r2SCAN run on Sr3GaN3 (space group P63/m, #176), neutral Sr vacancy, Sr-rich limit finished: ΔEf = 5.41 eV
r²SCAN+rVV10 run on Ca3Bi2Te6 (space group R-3m, #166), neutral Ca vacancy, 6c position, (x, y, z) = (0, 0, 0.28), calcium-rich environment finished: ΔEf = 4.81 eV
r2SCAN run on Ba2Si3O8 (space group P21), neutral Ba vacancy, site 2a at 0.08 0.95 0.61, Ba-rich finished: ΔEf = 11.05 eV
r2SCAN run on LaFe4P12 (space group Im-3, #204), neutral P vacancy, P-rich limit finished: ΔEf = 2.59 eV
r2SCAN run on Li3Nb4O12 (space group P1, #1), neutral Li vacancy, 1a site (0.73, 0.77, 0.74), Li-rich conditions finished: ΔEf = 5.12 eV
r2SCAN run on CuWO3F2 (space group P21/m, #11), neutral F vacancy, F-rich limit finished: ΔEf = 3.61 eV
r2SCAN run on Sr2ZnO3 (space group Pnma, #62), neutral Zn vacancy, Zn-rich limit finished: ΔEf = 4.98 eV
r2SCAN run on Sc3ZnN (space group Pm-3m), neutral Sc vacancy, Sc-rich finished: ΔEf = 2.88 eV
r2SCAN run on Li2RhGa (space group F-43m), neutral Li vacancy, site 4a at 0 0 0, Li-rich finished: ΔEf = 1.06 eV
r2SCAN run on lautite (CuAsS), neutral S vacancy, S-rich limit finished: ΔEf = 1.94 eV
r2SCAN run on ScNiAl2 (space group Cmcm, #63), neutral Ni vacancy, Ni-rich limit finished: ΔEf = 2.30 eV
r2SCAN run on In3(PO4)2 (space group I-43d, #220), neutral O vacancy, 48e site (0.04, 0.38, 0.13), under O-rich conditions finished: ΔEf = 4.24 eV
r²SCAN+rVV10 run on SbSiSe3 (space group R-3, #148), neutral Se vacancy, Se-rich limit finished: ΔEf = 2.08 eV
r2SCAN run on Ti9Se2 (space group Pbam), neutral Ti vacancy, site 4g at 0.22 0.21 0, Ti-rich finished: ΔEf = 1.64 eV
r2SCAN run on Ba5Sn3 (space group I4/mcm, #140), neutral Sn vacancy, 8h position, fractional coordinates 0.39, 0.89, 0, under tin-rich conditions finished: ΔEf = 2.17 eV
r²SCAN+rVV10 run on La6ZnSb2 (space group P-62m), neutral La vacancy, site 3g at 0.76 0 0.5, La-rich finished: ΔEf = 1.74 eV
r2SCAN run on Mn3Co20B6 (space group Fm-3m, #225), neutral Mn vacancy, 4a site (0, 0, 0), Mn-rich conditions finished: ΔEf = 1.47 eV
r2SCAN run on Co2VGa (space group Fm-3m, #225), neutral Co vacancy, Co-rich limit finished: ΔEf = 1.45 eV
r2SCAN run on ErCo3Si2 (space group Imma), neutral Er vacancy, Er-rich finished: ΔEf = 4.82 eV
r2SCAN run on Mn2Pd7Au3 (space group Fmmm, #69), neutral Mn vacancy, Mn-rich limit finished: ΔEf = 2.50 eV
r2SCAN run on Ga7AlP8 (space group F-43m), neutral Al vacancy, Al-rich finished: ΔEf = 5.33 eV
r²SCAN+rVV10 run on ordered Hg0.5Cd0.5Se (space group Pmn21, #31), neutral Se vacancy, 2a site (0, 0.08, 0.62), Se-rich conditions finished: ΔEf = 1.70 eV
r2SCAN run on wurtz-stannite Cu2HgSiSe4, neutral Cu vacancy, Cu-rich limit finished: ΔEf = 0.08 eV
r2SCAN run on Zr2Ga3 (space group Fdd2), neutral Ga vacancy, site 16b at 0.07 0.12 0.51, Ga-rich finished: ΔEf = 2.24 eV